Calculated properties

ωB97X-D3(BJ) run on gaseous NbCl5(OH2)⁺, doublet, cation of: aquapentachloroniobium finished: Nb Hirshfeld charge = 0.76 e, lowest Hirshfeld partial charge on any Cl atom = -0.04 e, most positive chlorine Hirshfeld atomic charge = 0.04 e, Hirshfeld charge on the aqua ligand = 0.25 e, spin population (Hirshfeld) of the niobium atom = 0.01, lowest Hirshfeld spin population on a single Cl atom = 0.00
ωB97X-D3(BJ) run on gaseous NbOF2⁺, singlet, cation of: difluorooxoniobium finished: Nb Hirshfeld charge = 1.53 e, O Hirshfeld charge = -0.22 e, Hirshfeld charge on each F atom = -0.15 e
ωB97X-D3(BJ) run on gaseous NbF3Cl2⁺, doublet, cation of: dichlorotrifluoroniobium finished: Nb Hirshfeld charge = 1.17 e, lowest Hirshfeld partial charge on any F atom = -0.14 e, most positive fluorine Hirshfeld atomic charge = -0.12 e, lowest Hirshfeld partial charge on any Cl atom = 0.11 e, most positive chlorine Hirshfeld atomic charge = 0.12 e, spin population (Hirshfeld) of the niobium atom = 0.00
ωB97X-D3(BJ) run on gaseous NbS2, name: niobium disulfide finished: Nb Hirshfeld charge = 0.64 e, Hirshfeld charge on each S atom = -0.32 e, spin population (Hirshfeld) of the niobium atom = 1.05, unpaired spin population on each sulfur from Hirshfeld analysis = -0.03